compound, symmetry, method, ρ × λ (worst axis) [×10⁻¹⁶ Ω m²], transport spin polarization [%]
rhombohedral V₁₁Ti₂, "R-3m, no. 166", DFT (r2SCAN), 25.2, -29